According to HSE06 ΔSCF on r2SCAN geometries, a metal with a share of the trapped electrons at interstitial H (charge -1; with two electrons trapped on metals) in amorphous InGaZnO4 of low density (4.75 g/cm³) (remark: not checked against measurements; a learned potential made the glass; some sites may ionize in a larger cell; some sites include a lasting rearrangement of the glass; most sites are probably less stable than at charge +1) has a 1-sigma scatter of the In 3d core-electron binding energy shift (ΔCEBE) across 32 sites where the atom concerned is indium of 0.38 eV.
At the HSE06 ΔSCF on r2SCAN geometries level, the metal atom (of those within 4 Å) whose 1s level changes most at interstitial H (charge +1) in a-In-Ga-O (cation ratio In:Ga = 3:1) (remark: not checked against measurements; a learned potential made the glass; some sites include a lasting rearrangement of the glass) shows a 1-sigma scatter of the In 3d core-electron binding energy shift (ΔCEBE) across 12 sites where the atom concerned is indium of 0.33 eV.
At the HSE06 ΔSCF on r2SCAN geometries level, the metal atom (of those within 4 Å) whose 1s level changes most at an O vacancy (charge +2) in a-In–Ga–Zn–O with cation ratio In:Ga:Zn = 3:1:1 (remark: not checked against measurements; a learned potential made the glass; some sites aren't minima in HSE06; some sites include a lasting rearrangement of the glass) shows a 1-sigma scatter of the In 3d core-electron binding energy shift (ΔCEBE) across 10 sites where the atom concerned is indium of 0.30 eV.
According to LAK ΔSCF on r2SCAN geometries, the metal atom (of those within 4 Å) whose 1s level changes most at interstitial H (charge +1) in In2O3 with an amorphous structure (remark: not checked against measurements; a learned potential made the glass; some sites aren't minima in HSE06; some sites include a lasting rearrangement of the glass) has a 1-sigma scatter of the In 3d core-electron binding energy shift (ΔCEBE) across 16 sites where the atom concerned is indium of 0.27 eV.